Calculations on an ordered monolayer of the thiol C11H25NS (R-SH → RS* + H*, R = 11-aminoundecyl, H* on a surface anion) on adsorbate-free monoclinic ZrO2(-111) surface (4.51 molecules per nm², 2 per cell) with rev-vdW-DF2 (remark: this kind of calculation missed its lab check; such tilts were far too large; protons moved, so the layer isn't quite the equation's product) yield an avg. tail tilt vs. surface normal of 42 degrees.

Calculations on an ordered monolayer of the aminosilane C10H17NSi (O-H* + R-SiMe2(NMe2) → O-SiMe2R* + HNMe2, R = phenyl) on α-quartz SiO2(10-10) with 7.6 vicinal silanols per nm² (2.55 molecules per nm², 2 per cell) with rev-vdW-DF2 (remark: this kind of calculation missed its lab check; such tilts were far too large) yield an avg. tail tilt vs. surface normal of 45.5 degrees.

Calculations on an ordered monolayer of C6H6O (R-OH → RO* + ½ H2, R = phenyl) on bare TiN(100) surface (4.48 molecules per nm², 2 per cell) with rev-vdW-DF2 (remark: this kind of calculation missed its lab check; such tilts were far too large) yield an avg. tail tilt vs. surface normal of 26 degrees.

Calculations on an ordered monolayer of the carboxylic acid C5H10O2 (R-COOH → RCOO* + ½ H2, R = butyl) on bare Al(111) (4.15 molecules per nm², 2 per cell) with rev-vdW-DF2 (remark: this kind of calculation missed its lab check; such tilts were far too large) yield an avg. tail tilt vs. surface normal of 46 degrees.

Calculations on an ordered monolayer of the alcohol C4H10O (R-OH → RO* + H*, R = butyl, H* on a surface anion) on bare GaN(10-10) surface (2.43 molecules per nm², 2 per cell) with rev-vdW-DF2 (remark: this kind of calculation missed its lab check; such tilts were far too large) yield an avg. tail tilt vs. surface normal of 87.5 degrees.

With rev-vdW-DF2, we obtain for an ordered monolayer of the phosphonic acid C4H11O3P (R-PO(OH)2 → RPO3H* + ½ H2, R = butyl) on bare CoSi2(111), ending in a Si-Co-Si trilayer (4.1 molecules per nm², 2 per cell) (remark: this kind of calculation missed its lab check; such tilts were far too large; a packing that reacted further is lower, so the layer may not last) an avg. tail tilt vs. surface normal of 34 degrees.